Calculated properties

Within harmonic transition-state theory on optB88-vdW//rev-vdW-DF2, the reaction Al(CH3CH(CH2)CH3)3* + Ni(tmeda)Cl2* → Al(CH3CH(CH2)CH3)3Cl* + Ni(tmeda)Cl* on Al-terminated NiAl(100) (tmeda: tetramethylethylenediamine) (remark: the same calculation in rev-vdW-DF2 missed its lab check on barriers; only an estimate, as no saddle converged) is found to have a log10 of the forward rate constant in s⁻¹ at 200 °C, per site at unit coverages of 0.2, a log10 of the forward rate constant in s⁻¹ at 300 °C, per site at unit coverages of 2.7, a log10 of the forward rate constant in s⁻¹ at 400 °C, per site at unit coverages of 4.5 and a log10(k$_{rev}$/s⁻¹) at 300 °C, per site at unit coverages of 2.7. The recoil ejection of MgF from the surface of initially bare MgO(100), then modified (O replaced by 2 F: 2.8 per nm²) (kick along the outward normal to the group MgF as a whole with ligands that it shared with its neighbours, which has 3 Mg-F and 1 F-Mg bonds to the surface and whose Mg is outermost, 1.41 nm² cell at 0 K, one trajectory after a recoil of 15.66 eV) was studied in r²SCAN molecular dynamics, where its outward z-displacement of MgF at time 55.77 fs equals 3.54 Å, its outward z-displacement of MgF at time 68.11 fs equals 4.03 Å, its outward z-displacement of MgF at time 83.94 fs equals 4.55 Å and its outward z-displacement of MgF at time 100.04 fs equals 5.01 Å. Within RPBE//rev-vdW-DF2, the reaction Ir(cod)(Cp)* → Ir(Cp)* + cod* on Ir(111) precovered with 5.6 NH per nm² (1.61 nm² cell, cod: 1,5-cyclooctadiene) (remark: the layer has a lower arrangement that the search missed; the search may have missed a lower arrangement of the layer; DFT didn't follow the whole path) is found to have a transition-state energy referenced to the vapour-phase reactant of 2.36 eV. a single Sb adatom on bare WC(0001), ending in W was studied in r²SCAN+rVV10 (remark: this method missed its lab check on barriers), where its lowest hopping diffusion barrier equals 0.469 eV. The reaction NH3(g) → NH2* + H* (dissociative adsorption; NH2 goes to the Ge atom and H to the Sn atom) at the two atoms of one dimer (bare Ge and bare Sn) on otherwise H-covered Ge(001)-2×1 (2.56 nm² cell) was studied in HSE06-D3(BJ)//r²SCAN+rVV10 with a ωB97M-V cluster correction (remark: not checked against measurements), where its adsorption energy prior to reaction, negative for binding equals -1.18 eV and its reaction energy ΔE, separated reactants → product equals -0.84 eV. Within harmonic transition-state theory on rev-vdW-DF2, the reaction AlHCl2* → AlHCl* + Cl* on Al/Ru-terminated RuAl(110) (remark: this method missed its lab check on barriers) is found to have a lg(k$_{fwd}$/s⁻¹) at 200 °C of 11.3, a lg(k$_{fwd}$/s⁻¹) at 300 °C of 11.6, a lg(k$_{fwd}$/s⁻¹) at 400 °C of 11.7, a log10(k$_{rev}$/s⁻¹) at 300 °C, per site at unit coverages of 10.0 and a log₁₀ of the surface reaction probability per collision from the gas phase at 300 °C of 0.0. Within r²SCAN on HSE06 geometries, the point defect Ru$_{\mathrm{i}}$ in alpha-alumina (charge +1, spin 1/2, about Ci symmetry, nucleus: Ru with 6 O at 2.08 to 2.23 Å and 2 Al at 2.23 to 2.24 Å, part of the defect and with the most spin) is found to have an atomic spin population (Voronoi partitioning) of 0.759 electrons. S on O's site in beta-Ga2O3 (C2/m) (on the O site with 3 Ga neighbours at a mean 1.91 Å, net spin 0 μB at charge +2 and 1 μB at charge +1) was studied in HISS (remark: a lower electronic state was found; one charge is never the lowest (negative U); from an extrapolated curve; such values missed their lab check), where its reorganization energy in charge state +1, from the optimized geometry of charge state +2 equals 2.91 eV. Within r²SCAN+rVV10, an isolated W adatom on Mo(110) with 25% Mg in the top layer (remark: the added element's arrangement is assumed) is found to have a ΔE for adatom–surface atom exchange of -2.258 eV. Within r2SCAN, an O atom (neighbours Zn at 1.91 Å (which has 4 O), Zn at 1.98 Å (5 O), Zn at 2.05 Å (5 O), In at 2.21 Å (6 O); 3.62 Å from the defect) at an O vacancy holding two H (charge 0; as two H on metals; the missing O was bonded to 2 In and 2 Zn; nearest metals Zn at 1.9 Å, In at 2.2 Å, In at 2.5 Å, Zn at 2.7 Å and Zn at 3.6 Å) in amorphous indium zinc oxide with an atomic In:Zn ratio of 1:5 (remark: such values missed their lab check; a learned potential made the glass) is found to have an oxygen-17 quadrupolar coupling C_Q of -2.65 MHz and a quadrupole asymmetry parameter η of 0.48. Within r2SCAN, a Ga atom (bonded to 4 O; 3.46 Å from the defect) at an O vacancy (charge +2; the missing O was bonded to 1 In and 3 Zn; nearest metals Zn at 1.8 Å, Zn at 2.0 Å, Zn at 2.2 Å, In at 2.4 Å and Ga at 3.5 Å) in amorphous InGaZnO_x (In/Ga/Zn molar ratio 1/1/4) (remark: such values missed their lab check; a learned potential made the glass) is found to have a ⁷¹Ga quadrupole coupling constant (C_Q) of 9.8 MHz and a quadrupole asymmetry parameter η of 0.81. Interstitial H diffusion in molybdenum disilicide (MoSi$_2$) (I4/mmm, #139) (at the highest saddle for diffusion in three dimensions, H next to 2 Si) was studied in r2SCAN, where its energy ħω of the lower of the two H modes transverse to the diffusion path (frozen lattice) equals 71 meV and its higher H vibrational frequency ħω normal to the jump path in a rigid host lattice equals 278 meV. Within LAK on r²SCAN geometries, an O atom (bonded to 1 In and 3 Zn; 3.05 Å from the defect) at an O vacancy (charge 0; the missing O was bonded to 2 In and 1 Zn; nearest metals In at 1.6 Å, Zn at 1.6 Å, In at 2.1 Å, Zn at 2.9 Å and Zn at 3.2 Å) in amorphous indium zinc oxide with an atomic In:Zn ratio of 1:2 (remark: such values missed their lab check; a learned potential made the glass) is found to have an oxygen-17 quadrupolar coupling C_Q of -1.93 MHz. Within PBEsol, the band of the O-H stretch of hydrogen-bonded OH bonded to two Hf (the lower in wavenumber of 2 such; one mode per cell) at the reacting site after the step N-H* + HfCl4 → N-HfCl3* + HCl on amine-functionalized monoclinic HfO$_2$(001) (3.8 bridging NH$_2$ per nm², 3.8 bridging OH per nm²) (1.1 nm² cell) (remark: such values missed their lab check in r2SCAN+rVV10; the product may have lower forms) is found to have a harmonic wavenumber of 2479 cm⁻¹. polar orthorhombic (Pca21) Hf0.5Zr0.5O2 with Zn on 3.12% of the cation sites and compensating vacancies on 1.56% of the O sites (clamped to the polar phase's (001) plane at 0% biaxial strain, in its own lowest orientation, one quasi-random Zr16Hf15ZnO63 cell) was studied in PBEsol (remark: not checked against measurements), where its shortest axis of the pseudocubic unit cell equals 5.033 Å, its intermediate pseudocubic lattice parameter equals 5.069 Å and its longest pseudocubic lattice parameter equals 5.236 Å. Within rev-vdW-DF2, the band of the Si-O stretch of OH bonded to Si (mixed with the bend of OH bonded to Si; motion of the slab's own bonds; 6 modes per cell) at the reacting site before the step O-H* + HfCp2Me2 → O-Hf(C5H5)2Me* + CH4 on SiO$_2$(101) (α-cristobalite, 4.9 single silanols/nm²) (1.6 nm² cell) (remark: not checked against measurements) is found to have an I$_{IR}$ per cell (E ⊥ surface) of 400 km/mol.